We ran r2SCAN on an O vacancy with added F near the interface of amorphous ZrO2 on amorphous Al2O3 (1.9 Å into the amorphous Al2O3 from interface 1) (remark: one site in one model; shallow levels aren't counted) and found that its charge state stable throughout the band gap of amorphous ZrO<sub>2</sub> is 1 e.